First-principles data

Task: estimate the r2SCAN+D3(BJ) result for C18H12N2Se2 (C2, No. 5).
Answer: hole mass (harmonic mean over directions) 2.300 m_e

Q: What does r2SCAN give for SnTiBr6 (Fm-3m, No. 225)?
A: The hole mass (harmonic mean over directions) is 0.301 m_e and the median energy of the optical transitions is 2.857 eV.

Task: estimate the HSE06+D3(BJ) result for C6H2Br2N2O (P212121) (at 1 GPa) (remark: doubtful).
Answer: hole mass (harmonic mean over directions) 4.722 m_e

Task: estimate the rVV10 result for CIN (R3m, No. 160) (at 2 GPa).
Answer: hole mass (harmonic mean over directions) 2.448 m_e